Computed values

CaPdSi (Imm2) / r²SCAN / interband imaginary permittivity ε″ at 0.5 eV: 35 / interband imaginary permittivity ε″ at 0.75 eV: 18 / interband imaginary permittivity ε″ at 1 eV: 15 / interband imaginary permittivity ε″ at 1.25 eV: 13 / interband imaginary permittivity ε″ at 1.5 eV: 11 / interband imaginary permittivity ε″ at 2 eV: 18
NbFeP (Pnma) / r²SCAN / interband imaginary permittivity ε″ at 3 eV: 19 / interband imaginary permittivity ε″ at 5 eV: 11
SrAuCd (Pnma) / r²SCAN / interband imaginary permittivity ε″ at 3 eV: 6.5 / interband imaginary permittivity ε″ at 5 eV: 4.1
Th$_6$Sb$_3$AsP$_2$ (C2/m) / r2SCAN+rVV10 / interband imaginary permittivity ε″ at 0.5 eV: 49 / interband imaginary permittivity ε″ at 0.75 eV: 30 / interband imaginary permittivity ε″ at 1 eV: 25 / interband imaginary permittivity ε″ at 1.25 eV: 18 / interband imaginary permittivity ε″ at 1.5 eV: 8.9 / interband imaginary permittivity ε″ at 2 eV: 6.1
V$_2$MoPt (P4/mmm) / r²SCAN / interband imaginary permittivity ε″ at 0.5 eV: 87 / interband imaginary permittivity ε″ at 0.75 eV: 49 / interband imaginary permittivity ε″ at 1 eV: 38 / interband imaginary permittivity ε″ at 1.25 eV: 33 / interband imaginary permittivity ε″ at 1.5 eV: 38 / interband imaginary permittivity ε″ at 2 eV: 36
Cu5AgZn2 (Amm2) / r²SCAN / interband imaginary permittivity ε″ at 3 eV: 5.7 / interband imaginary permittivity ε″ at 5 eV: 5.3
Ti$_2$TaV$_2$B$_6$ (Cmmm) / r²SCAN / interband imaginary permittivity ε″ at 3 eV: 18 / interband imaginary permittivity ε″ at 5 eV: 10
AgICl (C2/m) / r2SCAN+rVV10 / interband imaginary permittivity ε″ at 3 eV: 0.54 / interband imaginary permittivity ε″ at 5 eV: 1.6
LaNi$_2$Al$_9$ (P6/mmm) / r²SCAN / interband imaginary permittivity ε″ at 0.5 eV: 91 / interband imaginary permittivity ε″ at 0.75 eV: 53 / interband imaginary permittivity ε″ at 1 eV: 33 / interband imaginary permittivity ε″ at 1.25 eV: 34 / interband imaginary permittivity ε″ at 1.5 eV: 39 / interband imaginary permittivity ε″ at 2 eV: 30
ScSe (P-6m2) / r²SCAN / interband imaginary permittivity ε″ at 0.5 eV: 0.29 / interband imaginary permittivity ε″ at 0.75 eV: 2.5 / interband imaginary permittivity ε″ at 1 eV: 4.4 / interband imaginary permittivity ε″ at 1.25 eV: 8.3 / interband imaginary permittivity ε″ at 1.5 eV: 12 / interband imaginary permittivity ε″ at 2 eV: 7.9
CaLa$_3$In$_{12}$ (P4/mmm) / r²SCAN / interband imaginary permittivity ε″ at 3 eV: 6.7 / interband imaginary permittivity ε″ at 5 eV: 6.9
Nb$_4$SnB$_2$P (P-6m2) / r²SCAN / interband imaginary permittivity ε″ at 3 eV: 15 / interband imaginary permittivity ε″ at 5 eV: 14